Simulation summary

β-(In0.125Ga0.875)2O3–β-(In0.25Ga0.75)2O3 heterointerface, pseudomorphic on β-(In0.25Ga0.75)2O3(2̄01)
functional: a dielectric-dependent hybrid + spin-orbit coupling
conduction band offset ΔEc (positive if lower in β-(In0.125Ga0.875)2O3): 0.019 eV
calculated band gap of β-(In0.125Ga0.875)2O3: 4.521 eV
calculated band gap of β-(In0.25Ga0.75)2O3: 4.421 eV